Simulation summary

MS-PBEl predicts that a 4H-metallic silver(10-11) slab [P6_3/mmc] (4.2 Å thick film) has a density of states within about 0.2 eV of the Fermi level of 0.298 states/eV per atom. vdW-DF3-opt1 predicts that a Ti2V3C4(001) slab [C2/m] (12.7 Å thick film) has a density of states within about 0.2 eV of the Fermi level of 0.624 states/eV per atom. HSE06 gives a thin film exposing the (10-10) face of Fe3Ga (~13 Å thick, outermost Fe replaced by Co) a density of states within about 0.2 eV of the Fermi level of 0.351 states/eV per atom, a spin polarisation near the Fermi level of -29.52 % and a largest spin moment on one atom of 2.977 μB. r2SCAN+rVV10 gives a Zr2NiCu(010) slab [P2_1/m] (8.3 Å thick film) a density of states within about 0.2 eV of the Fermi level of 0.870 states/eV per atom. vdW-DF-C09 predicts that CaTl3 [Pm-3m] has a density of states within about 0.2 eV of the Fermi level of 0.570 states/eV per atom and a mean Fermi velocity of 8.753 10⁵ m/s. HSEsol predicts that ordered Ba0.5Sr0.5Al [Cmcm] has a density of states within about 0.2 eV of the Fermi level of 0.366 states/eV per atom. PBEsol gives a La3Cr2N6(101) slab [I4/mmm] (11.2 Å thick film) a density of states within about 0.2 eV of the Fermi level of 0.468 states/eV per atom and a spin polarisation near the Fermi level of 27.77 %. r2SCAN gives the (10-10) surface of CrNi5 [P-62m] (14.7 Å film) a density of states within about 0.2 eV of the Fermi level of 0.967 states/eV per atom, a spin polarisation near the Fermi level of -29.83 % and a largest spin moment on one atom of 2.714 μB.